Computed values

When SrPH (space group R3m) is calculated with DFT-PBEsol, the elastic constant C13 is 24.72 GPa, the elastic constant C33 is 63.26 GPa, the elastic constant C44 is 33.21 GPa, the Poisson's ratio (Hill average) is 0.247, the longitudinal speed of sound in a polycrystal is 4.730 km/s and the transverse speed of sound in a polycrystal is 2.743 km/s.
When PdCu4 (space group I4/m) is calculated with MACE-MPA-0 (machine-learned potential), the elastic constant C44 is 77.99 GPa, the Poisson's ratio (Hill average) is 0.347, the longitudinal speed of sound in a polycrystal is 4.697 km/s, the transverse speed of sound in a polycrystal is 2.275 km/s and the elastic Debye temperature is 325.8 K.
We ran DFT-r2SCAN on Sr2PdPtP2 (space group Pc) and found that its mean distance from the P site to its 3 nearest neighbours is 2.424 Å.
When Sr6AlFeO2 (space group Fm-3m) (-1.5% uniaxial strain along [111], other dimensions held) is calculated with MACE-MPA-0 (machine-learned potential), the lowest optical phonon at the zone centre (negative if imaginary) is -35.15 cm⁻¹.
When Li3AgBr3I (space group Cm) is calculated with DFT-PBEsol, the energy of formation is -1.3 eV per atom.
When Pb3WO6 (space group C2/m) is calculated with DFT-PBEsol, the mean electronic relative permittivity is 7.619 and the long-wavelength refractive index (mean over directions) is 2.760.
We ran DFT-r2SCAN on Hg2OS (space group Cm) and found that its mean distance from S to its 4 nearest neighbours is 2.591 Å.
We ran optB86b-vdW on chalcopyrite MgGeAs2 and found that its energy of formation is -0.3 eV per atom.
We ran LAK on Hf3Co2Cu (space group P4/mmm) (remark: doubtful: it includes the strain energy of another functional's geometry) and found that its energy of formation is -0.1 eV per atom.
We ran AM05 on tetragonal GeO2 (+6.75% shear strain between [001] and [110]) and found that its lowest optical phonon at the zone centre (negative if imaginary) is 144.4 cm⁻¹.
We ran DFT-PBEsol on ZrTiGe2O8 (space group Immm) and found that its energy of formation is -2.5 eV per atom.
When CdGa4P4Te (space group R3m) is calculated with PET-OMat-S+D3(BJ) (machine-learned potential), the energy of formation is -0.3 eV per atom.